Relaxed structures from a DFT study of Ni3Sn4 (C2/m); Ni3Sn4-type structure, axes b < c < a, β = 105°, in shear on (001) along [010]

They can include metastable forms, forms that only their symmetry keeps from distorting, and reference structures, such as a clean host or a free molecule. Many lattices were held, and may come from another functional.

The crystal (Ni3Sn4), relaxed in r2SCAN with the lattice free:
{"group": "C2/m", "cell": {"a": 12.177, "b": 4.063, "c": 5.204, "beta": 105.11}, "sites": [["Ni", "2a", 0, 0, 0], ["Ni", "4i", 0.2153, 0, 0.3364], ["Sn", "4i", 0.0725, 0.5, 0.3135], ["Sn", "4i", 0.1723, 0, 0.8124]]}

The crystal (Ni3Sn4), relaxed in r2SCAN with its shear strain held at 1.4% and its other strains free:
{"group": "P-1", "cell": {"a": 4.063, "b": 5.204, "c": 6.414, "alpha": 104.06, "beta": 108.32, "gamma": 90.81}, "sites": [["Ni", "1a", 0, 0, 0], ["Ni", "2i", 0.2152, 0.3364, 0.4306], ["Sn", "2i", 0.173, 0.8125, 0.3445], ["Sn", "2i", 0.4252, 0.6865, 0.8549]]}

The crystal (Ni3Sn4), relaxed in r2SCAN with its shear strain held at 3.5% and its other strains free:
{"group": "P-1", "cell": {"a": 4.065, "b": 5.207, "c": 6.408, "alpha": 103.65, "beta": 108.12, "gamma": 92.03}, "sites": [["Ni", "1a", 0, 0, 0], ["Ni", "2i", 0.2149, 0.3363, 0.4306], ["Sn", "2i", 0.1741, 0.8125, 0.3445], ["Sn", "2i", 0.4219, 0.6864, 0.8548]]}

The crystal (Ni3Sn4), relaxed in r2SCAN with its shear strain held at 7% and its other strains free:
{"group": "P-1", "cell": {"a": 4.069, "b": 5.216, "c": 6.402, "alpha": 102.89, "beta": 107.81, "gamma": 94.05}, "sites": [["Ni", "1a", 0, 0, 0], ["Ni", "2i", 0.2142, 0.3356, 0.4295], ["Sn", "2i", 0.1759, 0.8125, 0.3443], ["Sn", "2i", 0.4163, 0.6865, 0.8547]]}

The crystal (Ni3Sn4), relaxed in r2SCAN with its shear strain held at 10.5% and its other strains free:
{"group": "P-1", "cell": {"a": 4.076, "b": 5.23, "c": 6.399, "alpha": 102.05, "beta": 107.51, "gamma": 96.06}, "sites": [["Ni", "1a", 0, 0, 0], ["Ni", "2i", 0.2136, 0.3342, 0.4275], ["Sn", "2i", 0.1772, 0.8123, 0.3442], ["Sn", "2i", 0.4107, 0.6869, 0.8546]]}

The crystal (Ni3Sn4), relaxed in r2SCAN with its shear strain held at 14% and its other strains free:
{"group": "P-1", "cell": {"a": 4.083, "b": 5.25, "c": 6.406, "alpha": 101.06, "beta": 107.2, "gamma": 98.06}, "sites": [["Ni", "1a", 0, 0, 0], ["Ni", "2i", 0.2137, 0.3325, 0.4249], ["Sn", "2i", 0.1778, 0.8124, 0.3443], ["Sn", "2i", 0.4047, 0.6877, 0.8547]]}

The crystal (Ni3Sn4), relaxed in r2SCAN with its shear strain held at 17.5% and its other strains free:
{"group": "P-1", "cell": {"a": 4.084, "b": 5.268, "c": 6.421, "alpha": 99.59, "beta": 106.74, "gamma": 100.08}, "sites": [["Ni", "1a", 0, 0, 0], ["Ni", "2i", 0.2168, 0.3281, 0.4173], ["Sn", "2i", 0.1775, 0.8117, 0.3462], ["Sn", "2i", 0.3964, 0.6904, 0.857]]}

The crystal (Ni3Sn4), relaxed in r2SCAN with its shear strain held at 21% and its other strains free:
{"group": "P-1", "cell": {"a": 4.06, "b": 5.234, "c": 6.58, "alpha": 92.1, "beta": 107.86, "gamma": 101.66}, "sites": [["Ni", "1a", 0, 0, 0], ["Ni", "2i", 0.2617, 0.3045, 0.377], ["Sn", "2i", 0.1524, 0.7939, 0.3669], ["Sn", "2i", 0.371, 0.7148, 0.8813]]}

The crystal (Ni3Sn4), relaxed in r2SCAN with its shear strain held at 19.25% and its other strains free:
{"group": "P-1", "cell": {"a": 4.058, "b": 5.234, "c": 6.555, "alpha": 93.89, "beta": 107.58, "gamma": 100.77}, "sites": [["Ni", "1a", 0, 0, 0], ["Ni", "2i", 0.2548, 0.3072, 0.3832], ["Sn", "2i", 0.1584, 0.798, 0.3625], ["Sn", "2i", 0.3768, 0.7106, 0.8778]]}

The crystal (Ni3Sn4), relaxed in r2SCAN with its shear strain held at 18.37% and its other strains free:
{"group": "P-1", "cell": {"a": 4.054, "b": 5.242, "c": 6.518, "alpha": 95.7, "beta": 107.09, "gamma": 100.41}, "sites": [["Ni", "1a", 0, 0, 0], ["Ni", "2i", 0.2439, 0.3136, 0.3925], ["Sn", "2i", 0.1657, 0.8034, 0.3573], ["Sn", "2i", 0.3826, 0.7045, 0.8732]]}

The crystal (Ni3Sn4), relaxed in r2SCAN with its shear strain held at 17.94% and its other strains free:
{"group": "P-1", "cell": {"a": 4.074, "b": 5.266, "c": 6.433, "alpha": 98.78, "beta": 106.64, "gamma": 100.34}, "sites": [["Ni", "1a", 0, 0, 0], ["Ni", "2i", 0.2213, 0.3246, 0.4117], ["Sn", "2i", 0.1762, 0.8103, 0.3483], ["Sn", "2i", 0.393, 0.6931, 0.8607]]}

The crystal (Ni3Sn4), relaxed in r2SCAN with its shear strain held at 16.32% and its other strains free:
{"group": "P-1", "cell": {"a": 4.082, "b": 5.263, "c": 6.415, "alpha": 100.11, "beta": 106.88, "gamma": 99.4}, "sites": [["Ni", "1a", 0, 0, 0], ["Ni", "2i", 0.2153, 0.3301, 0.4205], ["Sn", "2i", 0.178, 0.8122, 0.3453], ["Sn", "2i", 0.3994, 0.6892, 0.8561]]}

The crystal (Ni3Sn4), relaxed in r2SCAN with its shear strain held at 17% and its other strains free:
{"group": "P-1", "cell": {"a": 4.082, "b": 5.266, "c": 6.419, "alpha": 99.79, "beta": 106.79, "gamma": 99.79}, "sites": [["Ni", "1a", 0, 0, 0], ["Ni", "2i", 0.216, 0.3293, 0.4189], ["Sn", "2i", 0.1779, 0.812, 0.3458], ["Sn", "2i", 0.3977, 0.6898, 0.8567]]}

The crystal (Ni3Sn4), relaxed in PBEsol with the lattice free:
{"group": "C2/m", "cell": {"a": 12.111, "b": 4.037, "c": 5.188, "beta": 105.26}, "sites": [["Ni", "2a", 0, 0, 0], ["Ni", "4i", 0.2157, 0, 0.336], ["Sn", "4i", 0.0723, 0.5, 0.3125], ["Sn", "4i", 0.1714, 0, 0.8111]]}

The crystal (Ni3Sn4), relaxed in PBEsol with its shear strain held at 1.4% and its other strains free:
{"group": "P-1", "cell": {"a": 4.037, "b": 5.188, "c": 6.377, "alpha": 104.21, "beta": 108.28, "gamma": 90.82}, "sites": [["Ni", "1a", 0, 0, 0], ["Ni", "2i", 0.2155, 0.336, 0.4315], ["Sn", "2i", 0.1724, 0.8111, 0.3427], ["Sn", "2i", 0.4253, 0.6874, 0.8554]]}

The crystal (Ni3Sn4), relaxed in PBEsol with its shear strain held at 3.5% and its other strains free:
{"group": "P-1", "cell": {"a": 4.038, "b": 5.191, "c": 6.371, "alpha": 103.82, "beta": 108.06, "gamma": 92.04}, "sites": [["Ni", "1a", 0, 0, 0], ["Ni", "2i", 0.2151, 0.3359, 0.4315], ["Sn", "2i", 0.1739, 0.811, 0.3425], ["Sn", "2i", 0.4221, 0.6874, 0.8553]]}

The crystal (Ni3Sn4), relaxed in PBEsol with its shear strain held at 7% and its other strains free:
{"group": "P-1", "cell": {"a": 4.043, "b": 5.199, "c": 6.362, "alpha": 103.08, "beta": 107.69, "gamma": 94.08}, "sites": [["Ni", "1a", 0, 0, 0], ["Ni", "2i", 0.2142, 0.3351, 0.4305], ["Sn", "2i", 0.1764, 0.8109, 0.3423], ["Sn", "2i", 0.4163, 0.6875, 0.8552]]}

The crystal (Ni3Sn4), relaxed in PBEsol with its shear strain held at 10.5% and its other strains free:
{"group": "P-1", "cell": {"a": 4.049, "b": 5.214, "c": 6.358, "alpha": 102.27, "beta": 107.36, "gamma": 96.1}, "sites": [["Ni", "1a", 0, 0, 0], ["Ni", "2i", 0.2133, 0.3339, 0.4288], ["Sn", "2i", 0.1785, 0.8107, 0.3421], ["Sn", "2i", 0.4106, 0.6878, 0.8551]]}

The crystal (Ni3Sn4), relaxed in PBEsol with its shear strain held at 14% and its other strains free:
{"group": "P-1", "cell": {"a": 4.055, "b": 5.236, "c": 6.36, "alpha": 101.34, "beta": 107.0, "gamma": 98.11}, "sites": [["Ni", "1a", 0, 0, 0], ["Ni", "2i", 0.2129, 0.3322, 0.4264], ["Sn", "2i", 0.1801, 0.8107, 0.3418], ["Sn", "2i", 0.4046, 0.6884, 0.8551]]}

The crystal (Ni3Sn4), relaxed in PBEsol with its shear strain held at 21% and its other strains free:
{"group": "P-1", "cell": {"a": 4.034, "b": 5.219, "c": 6.506, "alpha": 92.02, "beta": 107.61, "gamma": 101.74}, "sites": [["Ni", "1a", 0, 0, 0], ["Ni", "2i", 0.2634, 0.3071, 0.3776], ["Sn", "2i", 0.1508, 0.7942, 0.3658], ["Sn", "2i", 0.3697, 0.7144, 0.8831]]}

The crystal (Ni3Sn4), relaxed in PBEsol with its shear strain held at 19.25% and its other strains free:
{"group": "P-1", "cell": {"a": 4.029, "b": 5.226, "c": 6.479, "alpha": 94.13, "beta": 107.24, "gamma": 100.86}, "sites": [["Ni", "1a", 0, 0, 0], ["Ni", "2i", 0.2542, 0.3097, 0.3857], ["Sn", "2i", 0.1586, 0.7984, 0.3602], ["Sn", "2i", 0.3765, 0.7097, 0.8782]]}

The crystal (Ni3Sn4), relaxed in PBEsol with its shear strain held at 18.81% and its other strains free:
{"group": "P-1", "cell": {"a": 4.028, "b": 5.23, "c": 6.463, "alpha": 95.1, "beta": 106.97, "gamma": 100.69}, "sites": [["Ni", "1a", 0, 0, 0], ["Ni", "2i", 0.248, 0.3119, 0.3903], ["Sn", "2i", 0.1633, 0.8007, 0.3575], ["Sn", "2i", 0.3796, 0.7066, 0.8755]]}

The crystal (Ni3Sn4), relaxed in PBEsol with its shear strain held at 18.37% and its other strains free:
{"group": "P-1", "cell": {"a": 4.051, "b": 5.265, "c": 6.374, "alpha": 99.33, "beta": 106.35, "gamma": 100.64}, "sites": [["Ni", "1a", 0, 0, 0], ["Ni", "2i", 0.2179, 0.3262, 0.4164], ["Sn", "2i", 0.1802, 0.8095, 0.3445], ["Sn", "2i", 0.3935, 0.6919, 0.8588]]}

The crystal (Ni3Sn4), relaxed in PBEsol with its shear strain held at 17.5% and its other strains free:
{"group": "P-1", "cell": {"a": 4.056, "b": 5.261, "c": 6.368, "alpha": 100.02, "beta": 106.48, "gamma": 100.13}, "sites": [["Ni", "1a", 0, 0, 0], ["Ni", "2i", 0.2147, 0.3289, 0.4208], ["Sn", "2i", 0.181, 0.8104, 0.3429], ["Sn", "2i", 0.3969, 0.6901, 0.8566]]}

The crystal (Ni3Sn4), relaxed in RPBE with the lattice free:
{"group": "C2/m", "cell": {"a": 12.414, "b": 4.141, "c": 5.32, "beta": 105.04}, "sites": [["Ni", "2a", 0, 0, 0], ["Ni", "4i", 0.2159, 0, 0.3363], ["Sn", "4i", 0.0722, 0.5, 0.3126], ["Sn", "4i", 0.1717, 0, 0.8122]]}

The crystal (Ni3Sn4), relaxed in RPBE with its shear strain held at 1.4% and its other strains free:
{"group": "P-1", "cell": {"a": 4.141, "b": 5.32, "c": 6.538, "alpha": 104.0, "beta": 108.32, "gamma": 90.81}, "sites": [["Ni", "1a", 0, 0, 0], ["Ni", "2i", 0.2157, 0.3362, 0.4319], ["Sn", "2i", 0.1725, 0.8122, 0.3434], ["Sn", "2i", 0.4256, 0.6874, 0.8555]]}

The crystal (Ni3Sn4), relaxed in RPBE with its shear strain held at 3.5% and its other strains free:
{"group": "P-1", "cell": {"a": 4.143, "b": 5.323, "c": 6.533, "alpha": 103.6, "beta": 108.12, "gamma": 92.03}, "sites": [["Ni", "1a", 0, 0, 0], ["Ni", "2i", 0.2152, 0.336, 0.4318], ["Sn", "2i", 0.174, 0.8121, 0.3433], ["Sn", "2i", 0.4223, 0.6873, 0.8554]]}

The crystal (Ni3Sn4), relaxed in RPBE with its shear strain held at 7% and its other strains free:
{"group": "P-1", "cell": {"a": 4.147, "b": 5.332, "c": 6.527, "alpha": 102.87, "beta": 107.81, "gamma": 94.05}, "sites": [["Ni", "1a", 0, 0, 0], ["Ni", "2i", 0.2142, 0.3354, 0.4311], ["Sn", "2i", 0.1761, 0.812, 0.3429], ["Sn", "2i", 0.4169, 0.6874, 0.8551]]}

The crystal (Ni3Sn4), relaxed in RPBE with its shear strain held at 10.5% and its other strains free:
{"group": "P-1", "cell": {"a": 4.154, "b": 5.348, "c": 6.528, "alpha": 102.06, "beta": 107.51, "gamma": 96.06}, "sites": [["Ni", "1a", 0, 0, 0], ["Ni", "2i", 0.213, 0.3342, 0.4294], ["Sn", "2i", 0.1777, 0.812, 0.3427], ["Sn", "2i", 0.4114, 0.6877, 0.8548]]}

The crystal (Ni3Sn4), relaxed in RPBE with its shear strain held at 14% and its other strains free:
{"group": "P-1", "cell": {"a": 4.158, "b": 5.37, "c": 6.534, "alpha": 101.08, "beta": 107.13, "gamma": 98.07}, "sites": [["Ni", "1a", 0, 0, 0], ["Ni", "2i", 0.2129, 0.3324, 0.4266], ["Sn", "2i", 0.1789, 0.8119, 0.3425], ["Sn", "2i", 0.4053, 0.6884, 0.8548]]}

The crystal (Ni3Sn4), relaxed in RPBE with its shear strain held at 21% and its other strains free:
{"group": "P-1", "cell": {"a": 4.142, "b": 5.352, "c": 6.69, "alpha": 91.73, "beta": 107.82, "gamma": 101.69}, "sites": [["Ni", "1a", 0, 0, 0], ["Ni", "2i", 0.2638, 0.3062, 0.3763], ["Sn", "2i", 0.1497, 0.7937, 0.3673], ["Sn", "2i", 0.3701, 0.7159, 0.8832]]}

The crystal (Ni3Sn4), relaxed in RPBE with its shear strain held at 19.25% and its other strains free:
{"group": "P-1", "cell": {"a": 4.137, "b": 5.355, "c": 6.668, "alpha": 93.57, "beta": 107.53, "gamma": 100.79}, "sites": [["Ni", "1a", 0, 0, 0], ["Ni", "2i", 0.2565, 0.3087, 0.3832], ["Sn", "2i", 0.1564, 0.7978, 0.3623], ["Sn", "2i", 0.3762, 0.7118, 0.879]]}

The crystal (Ni3Sn4), relaxed in RPBE with its shear strain held at 18.37% and its other strains free:
{"group": "P-1", "cell": {"a": 4.134, "b": 5.355, "c": 6.651, "alpha": 94.64, "beta": 107.27, "gamma": 100.37}, "sites": [["Ni", "1a", 0, 0, 0], ["Ni", "2i", 0.2507, 0.3109, 0.3872], ["Sn", "2i", 0.1609, 0.8004, 0.3595], ["Sn", "2i", 0.38, 0.7089, 0.8767]]}

The crystal (Ni3Sn4), relaxed in RPBE with its shear strain held at 17.94% and its other strains free:
{"group": "P-1", "cell": {"a": 4.152, "b": 5.392, "c": 6.554, "alpha": 98.9, "beta": 106.58, "gamma": 100.34}, "sites": [["Ni", "1a", 0, 0, 0], ["Ni", "2i", 0.22, 0.3248, 0.4138], ["Sn", "2i", 0.1775, 0.8097, 0.3463], ["Sn", "2i", 0.3939, 0.6933, 0.8601]]}

The crystal (Ni3Sn4), relaxed in RPBE with its shear strain held at 16.32% and its other strains free:
{"group": "P-1", "cell": {"a": 4.16, "b": 5.39, "c": 6.539, "alpha": 100.23, "beta": 106.85, "gamma": 99.39}, "sites": [["Ni", "1a", 0, 0, 0], ["Ni", "2i", 0.2148, 0.3294, 0.422], ["Sn", "2i", 0.1785, 0.8114, 0.3435], ["Sn", "2i", 0.4, 0.6899, 0.8561]]}

The crystal (Ni3Sn4), relaxed in RPBE with its shear strain held at 17.05% and its other strains free:
{"group": "P-1", "cell": {"a": 4.158, "b": 5.393, "c": 6.545, "alpha": 99.79, "beta": 106.73, "gamma": 99.81}, "sites": [["Ni", "1a", 0, 0, 0], ["Ni", "2i", 0.2159, 0.3282, 0.4198], ["Sn", "2i", 0.1785, 0.8111, 0.3442], ["Sn", "2i", 0.3979, 0.6908, 0.857]]}

The crystal (Ni3Sn4), relaxed in RPBE with its shear strain held at 17.5% and its other strains free:
{"group": "P-1", "cell": {"a": 4.155, "b": 5.393, "c": 6.548, "alpha": 99.45, "beta": 106.65, "gamma": 100.08}, "sites": [["Ni", "1a", 0, 0, 0], ["Ni", "2i", 0.2169, 0.3272, 0.4179], ["Sn", "2i", 0.1786, 0.8107, 0.3447], ["Sn", "2i", 0.3964, 0.6916, 0.8579]]}
